(101) surface of α-cristobalite SiO2 with 4.9 Q³ silanols/nm², band of the Si-O stretch of OH bonded to Hf and Si (one mode per cell) at the reacting site after the step Hf-O-H* + SiH3(NiPr2) → Hf-O-SiH3* + HNiPr2 (earlier: HfCl4 binds at O-H and loses Cl as HCl, then H2O replaces the grafted group's Cl with OH, releasing HCl (three times)), in-plane cell area of 1.6 nm² by rev-vdW-DF2 (remark: not checked against measurements; the product may have lower forms) -> infrared intensity (per cell, field normal to the surface) 83 km/mol
magnesium zinc selenide MgZn7Se8 (F-43m), N incorporated on the Se sublattice, ordered alloy, 16e site, 3 Zn + 1 Mg neighbours at a mean 2.47 Å, most favourable growth conditions, Δμ_N = -1.03 eV and Δμ_Se = -1.7 eV relative to the elements by r²SCAN with HSE06 band edges (remark: not checked against measurements) -> formation energy with Fermi level at valence band top (charge +1) 3.04 eV, formation energy with Fermi level at valence band top (charge 0) 2.73 eV, formation energy with Fermi level at valence band top (charge -1) 2.90 eV, formation energy with Fermi level in mid gap 1.65 eV
Al2SbAs (P-4m2), interstitial N atom, alloy with an ordered atomic arrangement by DD-RSH-CAM (remark: a lower state may be missing; spin-orbit coupling matters here, and is left out; this method missed its lab check) -> transition level above valence band (+1/0) 0.41 eV, transition level below conduction band (+1/0) 1.01 eV, transition level above valence band (0/-2) 0.98 eV, transition level below conduction band (0/-2) 0.45 eV, transition level above valence band (-2/-3) 1.05 eV, transition level below conduction band (-2/-3) 0.37 eV
amorphous indium-zinc oxide (1:1 In:Zn), Zn atom (bonded to 3 O; to 4 O without the defect; 2.25 Å from the defect) at an O vacancy holding one H (charge -1; as H on metal; the missing O was bonded to 1 In and 3 Zn; nearest metals Zn at 2.2 Å, Zn at 2.2 Å, Zn at 2.2 Å, In at 2.3 Å and Zn at 2.7 Å) by r²SCAN (remark: not checked against measurements; a learned potential made the glass; it may ionize in a larger cell; metals trap two of the electrons, and in HSE06 such forms are almost never as stable as charge +1; without the cell's charged background, about 0.2 eV higher per unit of positive charge; with the core hole its sign may differ) -> initial-state Zn 1s binding-energy shift (relative to its element's mean in the defect-free film) 0.76 eV, initial-state Zn 1s binding-energy shift (relative to the same atom without the defect) 0.88 eV
monoclinic HfO2 (P21/c), Os on Hf's site, charge +1, spin 3/2, about C1 symmetry, nucleus: Hf with 7 O at 2.03 to 2.33 Å, 3.37 Å from the atom with the most spin by HSE06 -> net spin on the atom (in its Voronoi cell) 0.006 electrons, net s spin on the atom (in its PAW sphere) 0.001 electrons, net p spin on the atom (in its PAW sphere) 0.001 electrons, net d spin on the atom (in its PAW sphere) 0.004 electrons
reaction Rh(EtCp)(cod)* → Rh(EtCp)* + cod* on Rh(211) precovered with 11.2 H per nm², 1.78 nm² cell, cod: 1,5-cyclooctadiene by rev-vdW-DF2 (remark: this method missed its lab check on clean surfaces' barriers; an adsorbate's ring lies on the surface, and has nearly left its metal; the barrier may be too high, as the path starts above the reactants' lowest state; a lower path, on which other bonds change too, may exist; DFT didn't follow the whole path) -> activation barrier from the adsorbed reactant 1.51 eV
4H-silicon carbide, Pt incorporated on the Si sublattice, 4H polytype, charge 0, spin 1, on the hexagonal site of Si, about Cs symmetry, nucleus: Pt with 4 C at 2.03 to 2.09 Å, part of the defect and with the most spin by r²SCAN on HSE06 geometries (remark: transition-metal guests' couplings missed their lab check; the ground state is unsure; the orbital term is left out, and may be large; in a test radical the isotropic part was over 25% off the all-electron value) -> axial ¹⁹⁵Pt hyperfine coupling b (A∥ = a + 2b) -138 MHz
the gas-phase oxidative addition Ir(MeCp) + GeH4 → IrH(GeH3)(MeCp) by ωB97M-V//ωB97X-D3(BJ) (remark: this method missed its lab check on transition metals' reaction enthalpies; strong spin-orbit coupling is left out) -> reaction enthalpy at 298 K -304.0 kJ/mol, Gibbs energy of reaction at 100 °C and 1 bar -245.5 kJ/mol, Gibbs energy of reaction at 200 °C and 1 bar -229.3 kJ/mol, Gibbs energy of reaction at 300 °C and 1 bar -213.2 kJ/mol, Gibbs energy of reaction at 400 °C and 1 bar -197.3 kJ/mol